Simulation summary

## CH3C(CH2)OH on Ru(0001)
rev-vdW-DF2 results
remark: this method missed its lab check
E_ads (negative if bound): -1.56 eV
E_f [CH4(g)/H2O(g)/H2(g) reference]: 1.79 eV

## SiH3(NEt2) adsorbed on fluorinated α-Al2O3(0001), with 15.3 bridging F per nm², coverage 0.73 per nm², intact
ωB97M-V//r2SCAN+rVV10 results
remark: not checked against measurements
adsorption energy E_ads (negative = exothermic): -0.49 eV

## SiHCl3 adsorbed on bare Si(100), with buckled dimers (p(2×2)), coverage 0.85 per nm², intact
RPBE-D3//r2SCAN+rVV10 results
remark: the same calculation in r2SCAN+rVV10 missed its lab check; at best metastable, as a reacted form is lower in r2SCAN+rVV10
adsorption energy E_ads (negative = exothermic): -0.37 eV

## SiH2(NHtBu)2 adsorbed on α-cristobalite SiO2(101) with 4.9 Si-CH3 per nm², undissociated, 0.61 molecules/nm²
RPBE-D3//r2SCAN+rVV10 results
remark: not checked against measurements
adsorption energy E_ads (negative = exothermic): -0.56 eV

## O adatom on β-Si3N4(0001) bearing 6.0 NH2 and 6.0 NH groups per nm², θ = 0.67 nm⁻²
RPA@PBEsol//r2SCAN+rVV10 results
remark: not checked against measurements; at best metastable, as a reacted form is lower in r2SCAN+rVV10
adsorption energy E_ads (negative = exothermic): -1.89 eV

## CH3F(ads) on clean Mo(110), undissociated, 0.89 molecules/nm²
RPBE results
remark: the same calculation in r2SCAN+rVV10 missed its lab check
adsorption energy E_ads (negative = exothermic): -0.03 eV

## SiH2(NEt2)2 adsorbed on bare Ir(111), undissociated, 0.63 molecules/nm²
r2SCAN+rVV10 results
remark: this method missed its lab check; at best metastable, as a reacted form is lower in r2SCAN+rVV10
adsorption energy E_ads (negative = exothermic): -1.68 eV

## SiF4 on the chlorinated (-111) surface of monoclinic HfO2, carrying 2.3 terminal and 6.9 bridging Cl per nm², undissociated, 0.76 molecules/nm²
RPBE-D3//r2SCAN+rVV10 results
remark: not checked against measurements
adsorption energy E_ads (negative = exothermic): -0.22 eV